Crystal & Symmetry & Case & Theory & Remark & ΔE$_f$ [eV] \\
\hline
trigonal Al$_3$Co$_2$PdZr$_3$ & #157 & neutral antisite palladium on the zirconium sublattice, 27-atom cell, μ$_i$ = μ$_i$(pure element) & SevenNet-l3i5 (machine-learned potential) & doubtful: it relaxed to a cell whose proportions differ from the given one's by over 8% & 0.36 \\
tetragonal Ga$_9$ScY$_2$ & #123 & neutral interstitial yttrium, 24-atom cell, μ$_i$ = μ$_i$(pure element) & DFT (PBEsol) & doubtful & 1.77 \\
triclinic AlGaSe$_3$TeZn & #1 & neutral antisite aluminum on the zinc sublattice, 35-atom cell, μ$_i$ = μ$_i$(pure element) & DFT (LDA) & doubtful: it includes the strain energy of another functional's geometry & 0.79 \\
cubic AlCuPdRh & #216 & neutral antisite palladium on the copper sublattice, 32-atom cell, μ$_i$ = μ$_i$(pure element) & PET-MAD-S 1.6 (machine-learned potential) & - & 0.52 \\
monoclinic CaPPt$_3$ & #12 & neutral calcium-site vacancy, 30-atom cell, μ$_i$ = μ$_i$(pure element) & DFT (PBEsol) & - & 3.98 \\
trigonal CsGeIO$_6$ & #149 & neutral lithium interstitial, 27-atom cell, μ$_i$ = μ$_i$(pure element) & DFT (r2SCAN) & - & -2.06 \\
orthorhombic B$_2$MoNi & #62 & neutral nickel-site vacancy, 32-atom cell, μ$_i$ = μ$_i$(pure element) & PET-OMat-S (machine-learned potential) & - & 1.54 \\
orthorhombic CHfNTi & #25 & neutral antisite hafnium on the titanium sublattice (next to 4 C and 2 N), 32-atom cell, μ$_i$ = μ$_i$(pure element) & DFT (r2SCAN) & - & -0.20 \\
tetragonal NiV & #129 & neutral nickel-site vacancy, 32-atom supercell, Ni-rich conditions & r2SCAN+rVV10 & - & 1.92 \\
cubic Fe$_2$GeHf & #225 & neutral hafnium-site vacancy, 32-atom cell, μ$_i$ = μ$_i$(pure element) & PET-OMat-S (machine-learned potential) & - & 3.46 \\
orthorhombic BHf$_2$N & #63 & neutral hafnium-site vacancy (5-fold site), 32-atom cell, μ$_i$ = μ$_i$(pure element) & DFT (PBEsol) & - & 2.97 \\
monoclinic ordered MoSe$_{1.5}$Te$_{0.5}$ & #6 & neutral selenium-site vacancy (site 1 of 3), 24-atom cell, μ$_i$ = μ$_i$(pure element) & PET-MAD-S 1.6 (machine-learned potential) & doubtful: it includes the strain energy of another functional's geometry & 3.15 \\
tetragonal AlCu$_2$Pt$_4$Ru & #123 & neutral antisite aluminum on the ruthenium sublattice, 32-atom cell, μ$_i$ = μ$_i$(pure element) & PET-MAD-S 1.6 (machine-learned potential) & - & -3.28 \\
monoclinic Cd$_2$Pb$_4$SnTe$_7$ & #8 & neutral antisite cadmium on the lead sublattice (site 2 of 4), 42-atom cell, μ$_i$ = μ$_i$(pure element) & hybrid DFT (HSE06) & doubtful: it includes the strain energy of another functional's geometry & 0.19 \\
TiCoAl2 & P4/mmm & neutral Co vacancy, 32-atom cell, from the pure elements & DFT (LDA) & doubtful: it includes the strain energy of another functional's geometry & 1.10 \\
hexagonal AgIn & #191 & neutral antisite indium on the silver sublattice, 36-atom supercell, In-rich conditions & hybrid DFT (HSE06) & doubtful: it includes the strain energy of another functional's geometry & 0.48 \\
Cd3Zn3S5Se & P1 & neutral Se interstitial, 24-atom cell, from the pure elements & DFT (r2SCAN) & - & 1.65 \\
NbCo7 & Fm-3m & neutral Nb vacancy, 32-atom cell, Nb-rich & DFT (r2SCAN) & - & 0.96 \\
TiVO4 & Pnc2 & neutral O vacancy (next to 1 Ti and 2 V), 24-atom cell, from the pure elements & hybrid DFT (HSE06) & doubtful: it includes the strain energy of another functional's geometry & 3.42 \\
tetragonal CaCo$_4$LaP$_4$ & #123 & neutral antisite lanthanum on the cobalt sublattice, 40-atom cell, μ$_i$ = μ$_i$(pure element) & MACE-MPA-0 (machine-learned potential) & - & 3.53 \\
Hf2Zr2S3Se5 & P1 & neutral Zr interstitial, 48-atom cell, from the pure elements & HSE06+D3(BJ) & doubtful: it includes the strain energy of another functional's geometry & -1.73 \\
monoclinic ordered PbS$_{0.2}$Te$_{0.8}$ & #12 & neutral lead-site vacancy (site 2 of 3), 30-atom cell, μ$_i$ = μ$_i$(pure element) & hybrid DFT (HSE06) & doubtful: it includes the strain energy of another functional's geometry & 2.36 \\
rhombohedral Ca$_3$CoMnO$_6$ & #167 & neutral cobalt-site vacancy, 44-atom cell, μ$_i$ = μ$_i$(pure element) & r2SCAN+rVV10 & doubtful: it includes the strain energy of another functional's geometry & 1.12 \\
CdSnO2 & Pm & neutral Cd vacancy (site 3 of 3), 24-atom cell, from the pure elements & DFT (LDA) & doubtful: it includes the strain energy of another functional's geometry & 1.08 \\
cubic MgPdPtZr & #216 & neutral antisite palladium on the platinum sublattice, 32-atom cell, μ$_i$ = μ$_i$(pure element) & SevenNet-l3i5 (machine-learned potential) & - & 0.71 \\
monoclinic AgCu$_4$PdSn$_2$ & #6 & neutral tin-site vacancy (site 2 of 2), 32-atom cell, μ$_i$ = μ$_i$(pure element) & hybrid DFT (HSE06) & doubtful: it includes the strain energy of another functional's geometry & 1.77 \\
trigonal PPdSc & #157 & neutral phosphorus-site vacancy (next to 6 Pd and 3 Sc), 27-atom cell, μ$_i$ = μ$_i$(pure element) & DFT (PBEsol) & - & 2.10 \\
tetragonal Cd$_2$GaNaO$_4$ & #121 & neutral interstitial oxygen, 40-atom cell, μ$_i$ = μ$_i$(pure element) & DFT (r2SCAN) & - & 1.30 \\
InGa6As4Sb3 & P1 & neutral As vacancy (site 4 of 4), 28-atom cell, from the pure elements & DFT (r2SCAN) & doubtful & 2.81 \\
Mn2PtNi5 & Pbam & neutral Pt-on-Mn antisite, 32-atom cell, from the pure elements & PET-OMat-S (machine-learned potential) & - & 0.62 \\
WMo8 & I4/mmm & neutral W-on-Mo antisite (next to 8 Mo), 27-atom cell, W-rich & r2SCAN+SOC & doubtful: it includes the strain energy of another functional's geometry & 0.02 \\
trigonal Al$_4$In$_2$N$_3$P$_3$ & #156 & neutral aluminum-site vacancy (site 3 of 4), 48-atom cell, μ$_i$ = μ$_i$(pure element) & DFT (PBEsol) & - & 4.54 \\